mTASK run on Pt5CdP (P4/mmm), neutral antisite P on the Pt sublattice (11-fold site), 28-site supercell finished: mean density of states in a window of roughly ±0.4 eV centred on EF = 0.285 states/eV per atom